- uncovered (111) face of CoSi2 with a terminal silicon–cobalt–silicon trilayer, surface Co atom (bonded to 6 Si, and to N of the adsorbate; 0.5 Å below the adsorbate-free surface's top heavy atom; one of 2 alike) beside reacted NF3 (split into N (on Co and Si) and 3 × F (on Si)), 0.91 nm⁻² coverage: RPBE ΔSCF on r²SCAN+rVV10 geometries (remark: its lab check passed, but had no case like this; other products may be lower) core-level Co 2p3/2 binding-energy shift (relative to the substrate's own line) -0.37 eV